Simulation summary

| Crystal | Space group | System | Theory | Remark | Result | experiment |
|---|---|---|---|---|---|---|
| TiSi | - | (010) film, about 12 Å thick, with Zr for the outermost Ti | PW91 | - | density of electronic states g(E) within roughly 0.2 eV on either side of the Fermi level 0.668 states/eV per atom | - |
| Bi-I | - | (10-11) slab, 15.1 Å film | PET-OMat-S (machine-learned potential) | - | surface formation energy 0.3 J/m^2 | Bi (phase not stated): mean surface energy = 0.55 J/m² (523 K) |
| monoclinic PbMg | C2/m, #12 | (100) slab, 16.4 Å film | LDA | doubtful: it includes the strain energy of another functional's geometry | surface formation energy 0.5 J/m^2 | - |
| Ga3AsSb2 | P3m1 | under +3% of biaxial strain in the (0001) plane ({111} on the underlying cubic axes) | PBE | doubtful | density of electronic states g(E) within roughly 0.4 eV on either side of the Fermi level 0.045 states/eV per atom | - |
| cubic perovskite ZrBaO3 | - | bismuth-on-zirconium substitution, 1 in 8 | PBEsol | doubtful | total spin magnetic moment of the cell 0.407 μ_B; maximum spin magnetic moment on a single atom 0.088 μ_B | - |
| MnP-type NiSi | - | (100) slab, 10.3 Å film | PBE | - | workfunction 4.8 eV | NiSi (Pnma): work function = 4.82 eV |
| Nb2CAs MAX phase | - | neutral arsenic vacancy, 32-atom cell, from the pure elements | SevenNet-0 (machine-learned potential) | - | energy of formation 1.5 eV | - |
| rhombohedral BAlSb2 | R3m, #160 | - | PBE | - | formation energy 0.3 eV atom⁻¹ | - |
| tetragonal NbCrO4 | I41md, #109 | (110) slab, 7.0 Å film | PBE | - | magnetic moment per atom 0.5 μB/atom | - |
| rhombohedral MoNb3O6 | R3, #146 | - | PBE | doubtful: it includes the strain energy of another functional's geometry | formation energy -2.1 eV atom⁻¹ | - |
| monoclinic ordered Ge0.75Si0.25O2 | P2/m, #10 | neutral germanium vacancy (site 2 of 2), 48-atom cell, from the pure elements | r2SCAN+D3(BJ)-ATM | doubtful: it includes the strain energy of another functional's geometry | energy of formation 12.6 eV | - |
| orthorhombic ordered Hf0.5Ti0.5Si2 | F222, #22 | neutral silicon vacancy (10-fold site), 36-atom cell | PBEsol | - | average outward breathing displacement of the defect's nearest neighbours -0.011 angstrom; maximum host-atom displacement 0.053 angstrom | - |
| monoclinic SnGe2N4 | P21/m, #11 | - | PBEsol | - | S-wave velocity of the polycrystalline material 3.175 km s⁻¹; θD from elastic constants 443.7 K | - |
| orthorhombic ordered Sc0.8Al0.2N | Immm, #71 | - | r2SCAN | - | theoretical largest energy gap near the Fermi level 0.604 eV; theoretical energy gap between occupied and unoccupied states 0.604 eV | - |
| cubic VTiBe4 | F-43m, #216 | neutral beryllium vacancy, 24-atom cell | PBEsol | - | average outward breathing displacement of the defect's nearest neighbours 0.025 angstrom; maximum host-atom displacement 0.073 angstrom | - |
| monoclinic GeSi2N4 | P21/m, #11 | (010) slab, 7.4 Å film | PBE | - | ionization potential 5.8 eV | - |
| ZrNb3C4 | R-3m | (11-20) surface, 4.8 Å film | PET-OMAD-S (machine-learned potential) | - | surface formation energy 3.5 J/m^2 | - |
| trigonal Sn2ZnNi | P-3m1, #164 | (10-10) slab, 14.7 Å film | LDA | - | density of electronic states g(E) within roughly 0.2 eV on either side of the Fermi level 0.418 states/eV per atom | - |
| monoclinic Ag8YCs | C2/m, #12 | (010) slab, 9.4 Å film | PBE | - | density of electronic states g(E) within roughly 0.2 eV on either side of the Fermi level 0.483 states/eV per atom | - |
| orthorhombic Al8CdCu3 | Cmmm, #65 | neutral aluminum vacancy (next to 6 Al, 1 Cd and 3 Cu), 24-atom cell | PBEsol | - | density of electronic states g(E) within roughly 0.4 eV on either side of the Fermi level 0.315 states/eV per atom | - |
| orthorhombic Ni4Co2FeMn | Pmm2, #25 | copper-on-cobalt substitution (next to 2 Co, 2 Fe, 2 Mn and 6 Ni), 25% Cu | PBEsol | - | unit-cell edge length a 3.502 angstrom; unit cell dimension b 3.474 angstrom; unit-cell edge length c 7.064 angstrom; ⟨dNN⟩ (dopant site, 12-fold coordination) 2.488 angstrom; change in average atomic volume 0.633 % | - |
| rhombohedral ordered Mg0.5Zn0.5Se | R3m, #160 | (11-20) slab, 8.2 Å film | LDA | doubtful: it includes the strain energy of another functional's geometry | surface formation energy 0.5 J/m^2 | - |
| hexagonal VSc2 | P-6m2, #187 | - | PET-OMat-S (machine-learned potential) | - | mean atomic volume 20 Å³/atom | - |
| monoclinic Ga5InTe6 | Cm, #8 | sheet, 1 layer | rev-vdW-DF2 | - | ionization potential 5.2 eV | - |